First-principles data

the elementary step MoO(NH3)Cl* → MoO(HCl)(NH2)* on β-Mo2N(001) with Mo/N termination was studied in harmonic transition-state theory on RPBE//rev-vdW-DF2 (remark: only an estimate, as no saddle converged), where its log10 of the forward rate constant in s⁻¹ (200 °C) equals -11.5, its log10 of the forward rate constant in s⁻¹ (300 °C) equals -6.9, its log10 of the forward rate constant in s⁻¹ (400 °C) equals -3.7 and its log10 of the backward rate constant in s⁻¹ (300 °C) equals 11.2.
Within harmonic transition-state theory on RPBE//rev-vdW-DF2, the reaction C2H5* → CH3CH* + H* on Ni(111) is found to have a log10 of the forward rate constant in s⁻¹ (200 °C) of 9.1, a log10 of the forward rate constant in s⁻¹ (300 °C) of 9.8, a log10 of the forward rate constant in s⁻¹ (400 °C) of 10.3 and a log10 of the backward rate constant in s⁻¹ (300 °C, per site at unit coverages) of 7.4.
Within harmonic transition-state theory on optB88-vdW//rev-vdW-DF2, the elementary step CF3CHO* + * → CF3CO* + H* on Rh(211) (remark: the same calculation in rev-vdW-DF2 missed its lab check on barriers) is found to have a log10 of the forward rate constant in s⁻¹ (200 °C) of 10.4, a log10 of the forward rate constant in s⁻¹ (300 °C) of 10.9, a log10 of the forward rate constant in s⁻¹ (400 °C) of 11.2, a log10 of the backward rate constant in s⁻¹ (300 °C, per site at unit coverages) of 7.6 and a log10 of the reaction probability per collision from the gas (300 °C) of 0.0.
the reaction TiCp(NH)Cl3* → TiCpCl3* + NH* on N/Ti-terminated TiN(100) was studied in harmonic transition-state theory on r2SCAN+rVV10//rev-vdW-DF2 (remark: the same calculation in rev-vdW-DF2 missed its lab check on barriers), where its log10 of the forward rate constant in s⁻¹ (200 °C) equals -9.0, its log10 of the forward rate constant in s⁻¹ (300 °C) equals -4.9, its log10 of the forward rate constant in s⁻¹ (400 °C) equals -2.0 and its log10 of the backward rate constant in s⁻¹ (300 °C, per site at unit coverages) equals 6.5.
HCOOH(ads) → CHOH(ads) + O(ads) on Ru(0001) at a CO precoverage of 9.8 nm⁻² (simulation cell of 1.02 nm² in the surface plane) was studied in harmonic transition-state theory on RPBE//rev-vdW-DF2, where its log10 of the forward rate constant in s⁻¹ (200 °C) equals -7.9, its log10 of the forward rate constant in s⁻¹ (300 °C) equals -4.5, its log10 of the forward rate constant in s⁻¹ (400 °C) equals -2.1 and its log10 of the backward rate constant in s⁻¹ (300 °C, per site at unit coverages) equals 0.9.
Within harmonic transition-state theory on r2SCAN+rVV10//rev-vdW-DF2, the reaction MoBr* → Mo* + Br* on Si-terminated Mo3Si(110) (remark: the same calculation in rev-vdW-DF2 missed its lab check on barriers) is found to have a log10 of the forward rate constant in s⁻¹ (200 °C) of 2.2, a log10 of the forward rate constant in s⁻¹ (300 °C) of 4.0, a log10 of the forward rate constant in s⁻¹ (400 °C) of 5.3 and a log10 of the backward rate constant in s⁻¹ (300 °C, per site at unit coverages) of 12.2.
Within harmonic transition-state theory on optB88-vdW//rev-vdW-DF2, the dissociation step CCHCHCHC(ad) → CHCHCHC(ad) + C(ad) on a C54-TiSi2(131) slab terminated by Si and Ti atoms (lattice constants a < b < c) (remark: the same calculation in rev-vdW-DF2 missed its lab check on barriers) is found to have a log10 of the forward rate constant in s⁻¹ (200 °C) of -4.2, a log10 of the forward rate constant in s⁻¹ (300 °C) of -1.2 and a log10 of the forward rate constant in s⁻¹ (400 °C) of 1.0.
the reaction AlH3(N(CH3)3)* → AlH3* + N(CH3)3* on Al/Ni-terminated NiAl(110) precovered with 8.5 CO per nm² (simulation cell of 0.94 nm² in the surface plane) was studied in harmonic transition-state theory on optB88-vdW//rev-vdW-DF2 (remark: the same calculation in rev-vdW-DF2 missed its lab check on clean surfaces' barriers; only an estimate, as no saddle converged; may be too fast, as any rise to the separated fragments isn't counted), where its log10 of the forward rate constant in s⁻¹ (200 °C) equals 1.4, its log10 of the forward rate constant in s⁻¹ (300 °C) equals 3.7, its log10 of the forward rate constant in s⁻¹ (400 °C) equals 5.3 and its log10 of the reaction probability per collision from the gas (300 °C, if the layer doesn't block it) equals -8.0.
Within harmonic transition-state theory on r2SCAN+rVV10//rev-vdW-DF2, the reaction I2* → 2 I* on Si-terminated tetragonal WSi2(112) (remark: the same calculation in rev-vdW-DF2 missed its lab check on barriers; the saddle is mainly another motion than the bond's breaking) is found to have a log10 of the forward rate constant in s⁻¹ (200 °C) of 11.6, a log10 of the forward rate constant in s⁻¹ (300 °C) of 11.7, a log10 of the forward rate constant in s⁻¹ (400 °C) of 11.8, a log10 of the backward rate constant in s⁻¹ (300 °C, per site at unit coverages) of -7.6 and a log10 of the reaction probability per collision from the gas (300 °C) of 0.0.
the elementary step CH2C(CH)O* + O* → CH2C(C)O* + OH* on Pt(111) was studied in harmonic transition-state theory on optB88-vdW//rev-vdW-DF2 (remark: the same calculation in rev-vdW-DF2 missed its lab check on barriers), where its log10 of the forward rate constant in s⁻¹ (200 °C, per site at unit coverages) equals -1.0, its log10 of the forward rate constant in s⁻¹ (300 °C, per site at unit coverages) equals 1.5, its log10 of the forward rate constant in s⁻¹ (400 °C, per site at unit coverages) equals 3.2 and its log10 of the backward rate constant in s⁻¹ (300 °C, per site at unit coverages) equals 1.2.
the reaction Cu(hfac)* + O* → Cu(CF3C(O)CC(CF3)O)* + OH* on Cu(111) (hfac: hexafluoroacetylacetonate) was studied in harmonic transition-state theory on r2SCAN+rVV10//rev-vdW-DF2 (remark: the same calculation in rev-vdW-DF2 missed its lab check on barriers), where its log10 of the forward rate constant in s⁻¹ (200 °C, per site at unit coverages) equals -2.5, its log10 of the forward rate constant in s⁻¹ (300 °C, per site at unit coverages) equals 0.2, its log10 of the forward rate constant in s⁻¹ (400 °C, per site at unit coverages) equals 2.0 and its log10 of the backward rate constant in s⁻¹ (300 °C, per site at unit coverages) equals -0.1.
Within harmonic transition-state theory on r2SCAN+rVV10//rev-vdW-DF2, the elementary step SiO* + * → O* + Si* on Mo(110) with 16.9 Si/nm² pre-adsorbed (simulation cell of 1.12 nm² in the surface plane) (remark: the same calculation in rev-vdW-DF2 missed its lab check on clean surfaces' barriers; the barrier may be too high, as the path starts above the reactants' lowest state) is found to have a log10 of the forward rate constant in s⁻¹ (200 °C) of 5.4, a log10 of the forward rate constant in s⁻¹ (300 °C) of 6.7, a log10 of the forward rate constant in s⁻¹ (400 °C) of 7.6 and a log10 of the reaction probability per collision from the gas (300 °C) of 0.0.
CH3NH2* → CH3NH* + H* on Al/Rh-terminated RhAl(110) was studied in harmonic transition-state theory on RPBE//rev-vdW-DF2, where its log10 of the forward rate constant in s⁻¹ (200 °C) equals 2.5, its log10 of the forward rate constant in s⁻¹ (300 °C) equals 4.3, its log10 of the forward rate constant in s⁻¹ (400 °C) equals 5.6, its log10 of the backward rate constant in s⁻¹ (300 °C, per site at unit coverages) equals 5.1 and its log10 of the reaction probability per collision from the gas (300 °C) equals -8.6.
Within harmonic transition-state theory on RPBE//rev-vdW-DF2, the elementary step HCOOH* + * → HCOO* + H* on Ir(211) is found to have a log10 of the forward rate constant in s⁻¹ (200 °C) of 12.0, a log10 of the forward rate constant in s⁻¹ (300 °C) of 12.1, a log10 of the forward rate constant in s⁻¹ (400 °C) of 12.2, a log10 of the backward rate constant in s⁻¹ (300 °C, per site at unit coverages) of 2.1 and a log10 of the reaction probability per collision from the gas (300 °C) of -0.7.
Within harmonic transition-state theory on rev-vdW-DF2, dissociative splitting of H2(ads) to 2 H(ads) over Al-terminated Al3Ti (110) (remark: this method missed its lab check on barriers; DFT didn't follow the whole path) is found to have a log10 of the forward rate constant in s⁻¹ (200 °C) of 5.3, a log10 of the forward rate constant in s⁻¹ (300 °C) of 6.2, a log10 of the forward rate constant in s⁻¹ (400 °C) of 6.7, a log10 of the backward rate constant in s⁻¹ (300 °C, per site at unit coverages) of 7.6 and a log10 of the reaction probability per collision from the gas (300 °C) of -5.0.
the reaction HCl* + O* → OH* + Cl* on Ru/Si-terminated CsCl-type RuSi(110) was studied in harmonic transition-state theory on r2SCAN+rVV10//rev-vdW-DF2 (remark: the same calculation in rev-vdW-DF2 missed its lab check on barriers), where its log10 of the forward rate constant in s⁻¹ (200 °C, per site at unit coverages) equals 11.3, its log10 of the forward rate constant in s⁻¹ (300 °C, per site at unit coverages) equals 11.4, its log10 of the forward rate constant in s⁻¹ (400 °C, per site at unit coverages) equals 11.5 and its log10 of the backward rate constant in s⁻¹ (300 °C, per site at unit coverages) equals 7.0.
the reaction Mo(N(CH3)2)4* → Mo(N(CH3)2)3* + N(CH3)2* on Si-terminated tetragonal MoSi2(112) precovered with 6.1 Cl per nm² (simulation cell of 1.65 nm² in the surface plane) was studied in harmonic transition-state theory on rev-vdW-DF2 (remark: this method missed its lab check on clean surfaces' barriers; the surface itself rearranges; includes a transfer of charge that depends on the cell, and is probably overstated; the layer rearranges into a higher form than its reference, and a lower one may exist; the search may have missed a lower arrangement of the layer; may include a further rebuilding of the surface; may be too fast, as any rise to the separated fragments isn't counted), where its log10 of the forward rate constant in s⁻¹ (200 °C) equals -13.5, its log10 of the forward rate constant in s⁻¹ (300 °C) equals -9.9 and its log10 of the forward rate constant in s⁻¹ (400 °C) equals -7.4.
Within harmonic transition-state theory on RPBE//rev-vdW-DF2, the reaction SiIN(C(CH3)(NCH3))(CH3)* → SiN(C(CH3)(NCH3))(CH3)* + I* on Sc/Si-terminated ScSi(010) (axes c < a < b) (remark: the program warned about an electronic state; the barrier may be far too high, as the path may not begin at the reactant's lowest pose) is found to have a log10 of the forward rate constant in s⁻¹ (200 °C) of -2.0, a log10 of the forward rate constant in s⁻¹ (300 °C) of 0.5, a log10 of the forward rate constant in s⁻¹ (400 °C) of 2.2 and a log10 of the backward rate constant in s⁻¹ (300 °C, per site at unit coverages) of -14.1.
Within harmonic transition-state theory on RPBE//rev-vdW-DF2, the reaction CO* → C* + O* on Al-terminated RuAl(100) is found to have a log10 of the forward rate constant in s⁻¹ (200 °C) of 1.1, a log10 of the forward rate constant in s⁻¹ (300 °C) of 2.9, a log10 of the forward rate constant in s⁻¹ (400 °C) of 4.1, a log10 of the backward rate constant in s⁻¹ (300 °C, per site at unit coverages) of 1.5 and a log10 of the reaction probability per collision from the gas (300 °C) of -7.7.
the elementary step SiH(CH3)3* + * → Si(CH3)3* + H* on Co(0001) was studied in harmonic transition-state theory on optB88-vdW//rev-vdW-DF2 (remark: the same calculation in rev-vdW-DF2 missed its lab check on barriers; the path may rise further; it probably has a faster way to split; only an estimate, as no saddle converged), where its log10 of the forward rate constant in s⁻¹ (200 °C) equals 7.2, its log10 of the forward rate constant in s⁻¹ (300 °C) equals 7.9, its log10 of the forward rate constant in s⁻¹ (400 °C) equals 8.5, its log10 of the backward rate constant in s⁻¹ (300 °C, per site at unit coverages) equals 1.4 and its log10 of the reaction probability per collision from the gas (300 °C) equals -2.8.
the reaction CH* → C* + H* on Al-terminated γ-TiAl(110) was studied in harmonic transition-state theory on rev-vdW-DF2 (remark: this method missed its lab check on barriers), where its log10 of the forward rate constant in s⁻¹ (200 °C) equals 1.8, its log10 of the forward rate constant in s⁻¹ (300 °C) equals 3.8, its log10 of the forward rate constant in s⁻¹ (400 °C) equals 5.2 and its log10 of the backward rate constant in s⁻¹ (300 °C, per site at unit coverages) equals 3.4.
Within harmonic transition-state theory on RPBE//rev-vdW-DF2, dissociation of adsorbed CH2CH into C2H2* and H* on Si-terminated Mo5Si3(110) (remark: the barrier may be too low, as DFT didn't follow the whole path) is found to have a log10 of the forward rate constant in s⁻¹ (200 °C) of 5.2, a log10 of the forward rate constant in s⁻¹ (300 °C) of 6.5, a log10 of the forward rate constant in s⁻¹ (400 °C) of 7.5 and a log10 of the backward rate constant in s⁻¹ (300 °C, per site at unit coverages) of 3.3.
Within harmonic transition-state theory on optB88-vdW//rev-vdW-DF2, Al(CH3)2Cl* → Al(CH3)Cl* + CH3* on Al/Sc-terminated Al3Sc(111) (remark: the same calculation in rev-vdW-DF2 missed its lab check on barriers) is found to have a log10 of the forward rate constant in s⁻¹ (200 °C) of 7.0, a log10 of the forward rate constant in s⁻¹ (300 °C) of 7.9, a log10 of the forward rate constant in s⁻¹ (400 °C) of 8.5, a log10 of the backward rate constant in s⁻¹ (300 °C, per site at unit coverages) of 7.4 and a log10 of the reaction probability per collision from the gas (300 °C) of 0.0.
Within harmonic transition-state theory on RPBE//rev-vdW-DF2, the reaction CH* → C* + H* on Si-terminated HfSi(210) (axes b < c < a) is found to have a log10 of the forward rate constant in s⁻¹ (200 °C) of -4.7, a log10 of the forward rate constant in s⁻¹ (300 °C) of -1.6 and a log10 of the forward rate constant in s⁻¹ (400 °C) of 0.6.
the elementary step SiBr(CH3)3* + * → Si(CH3)3* + Br* on W(110) was studied in harmonic transition-state theory on rev-vdW-DF2 (remark: this method missed its lab check on barriers), where its log10 of the forward rate constant in s⁻¹ (200 °C) equals 9.1, its log10 of the forward rate constant in s⁻¹ (300 °C) equals 9.7, its log10 of the forward rate constant in s⁻¹ (400 °C) equals 10.0, its log10 of the backward rate constant in s⁻¹ (300 °C, per site at unit coverages) equals -3.6 and its log10 of the reaction probability per collision from the gas (300 °C) equals -0.3.
Within harmonic transition-state theory on rev-vdW-DF2, Si3H8_ad → SiH3SiHSiH3_ad + H_ad on PtSi (011) (Si-terminated, axes b < a < c) (remark: this method missed its lab check on barriers) is found to have a log10 of the forward rate constant in s⁻¹ (200 °C) of 11.3, a log10 of the forward rate constant in s⁻¹ (300 °C) of 11.4, a log10 of the forward rate constant in s⁻¹ (400 °C) of 11.5, a log10 of the backward rate constant in s⁻¹ (300 °C, per site at unit coverages) of -0.8 and a log10 of the reaction probability per collision from the gas (300 °C) of -1.1.
COOH* → CO2* + H* on Al/Co-terminated CoAl(110) was studied in harmonic transition-state theory on optB88-vdW//rev-vdW-DF2 (remark: the same calculation in rev-vdW-DF2 missed its lab check on barriers), where its log10 of the forward rate constant in s⁻¹ (200 °C) equals 4.2, its log10 of the forward rate constant in s⁻¹ (300 °C) equals 5.8, its log10 of the forward rate constant in s⁻¹ (400 °C) equals 7.0 and its log10 of the backward rate constant in s⁻¹ (300 °C, per site at unit coverages) equals -0.2.
Within harmonic transition-state theory on RPBE//rev-vdW-DF2, the reaction ring-C6* → chain-C6* on Si-terminated MnP-type RhSi(011) (axes b < a < c) (chain-C6: a chain of bare carbon atoms, ring-C6: a ring of bare carbon atoms) is found to have a log10 of the forward rate constant in s⁻¹ (200 °C) of 7.0, a log10 of the forward rate constant in s⁻¹ (300 °C) of 8.2, a log10 of the forward rate constant in s⁻¹ (400 °C) of 9.0 and a log10 of the backward rate constant in s⁻¹ (300 °C) of -3.2.
Within harmonic transition-state theory on rev-vdW-DF2, the reaction Ta((CH3)3CN)(N(CH3)2)3(NH2)* → Ta((CH3)3CN)(HN(CH3)2)(N(CH3)2)2(NH)* on N-terminated ε-TaN(10-11) (remark: this method missed its lab check on barriers) is found to have a log10 of the forward rate constant in s⁻¹ (200 °C) of 0.0, a log10 of the forward rate constant in s⁻¹ (300 °C) of 2.1, a log10 of the forward rate constant in s⁻¹ (400 °C) of 3.7 and a log10 of the backward rate constant in s⁻¹ (300 °C) of 2.2.
the reaction cyclo[CH2CH2CH2CHCH2CH2CHCH]* → cod* + H* on Si-terminated IrSi(011) (axes b < a < c) (cod: 1,5-cyclooctadiene) was studied in harmonic transition-state theory on rev-vdW-DF2 (remark: this method missed its lab check on barriers), where its log10 of the forward rate constant in s⁻¹ (200 °C) equals 2.8, its log10 of the forward rate constant in s⁻¹ (300 °C) equals 4.6, its log10 of the forward rate constant in s⁻¹ (400 °C) equals 5.8 and its log10 of the backward rate constant in s⁻¹ (300 °C, per site at unit coverages) equals 7.7.
the reaction SiF3N(CH3)2* → N(CH3)2* + SiF3* on Ni/Si-terminated NiSi(111) was studied in harmonic transition-state theory on optB88-vdW//rev-vdW-DF2 (remark: the same calculation in rev-vdW-DF2 missed its lab check on barriers), where its log10 of the forward rate constant in s⁻¹ (200 °C) equals 10.1, its log10 of the forward rate constant in s⁻¹ (300 °C) equals 10.4, its log10 of the forward rate constant in s⁻¹ (400 °C) equals 10.7, its log10 of the backward rate constant in s⁻¹ (300 °C, per site at unit coverages) equals 1.5 and its log10 of the reaction probability per collision from the gas (300 °C) equals -1.9.
Within harmonic transition-state theory on RPBE//rev-vdW-DF2, CH2NH2* → CH2NH* + H* on Co/Si-terminated CoSi2(110) is found to have a log10 of the forward rate constant in s⁻¹ (200 °C) of 6.0, a log10 of the forward rate constant in s⁻¹ (300 °C) of 7.3, a log10 of the forward rate constant in s⁻¹ (400 °C) of 8.2 and a log10 of the backward rate constant in s⁻¹ (300 °C, per site at unit coverages) of 5.2.